HSE06 run on LaThN2I (P21/m), at 2 GPa finished: V/N = 25 Å³ per atom